According to r2SCAN, Pd migration along the Ti-terminated Cu(111)/TiN(111) coincidence interface (4:3 supercell match, relative rotation 30°, with the strain (-2.4% and -2.4%) applied to TiN) (remark: this method missed its lab check; an idealized interface; may depend on the cell's width) has an excess energy of interstitial or interstitialcy Pd over the most favorable Pd state there of 3.28 eV.